Computed values

With optB86b-vdW, we obtain for a neutral zinc vacancy (V_{Zn}) (site 4 of 5) in ordered Mg0.375Zn0.625O (space group No. 160) (48-atom simulation cell, with respect to the elemental phases) (remark: doubtful: it includes the strain energy of another functional's geometry) a formation energy of 5.63 eV.
With PBEsol+DMFT, we obtain for the (001) surface plane of Ni3In4 (space group No. 12) (4.9-Å-thick slab) a largest paramagnetic-state d-shell local moment at long times of 0.097 Bohr magnetons, a largest instantaneous d-shell moment m_inst of 0.977 Bohr magnetons and a mass enhancement m*/m of 1.300.